DFT results

When a neutral vacancy on the platinum sublattice (7-fold site) in Ba₃Pt₇Pd₂ (C2/m) (36-atom supercell) is calculated with r2SCAN, the average displacement of first-nearest-neighbor atoms away from the defect site is 0.039 Å and the largest displacement of a host atom is 0.187 Å.
We ran r2SCAN on a neutral vacancy on the nitrogen sublattice in Y₃GaN (Cmcm) (30-atom supercell) and found that its average displacement of first-nearest-neighbor atoms away from the defect site is 0.100 Å and its largest displacement of a host atom is 0.115 Å.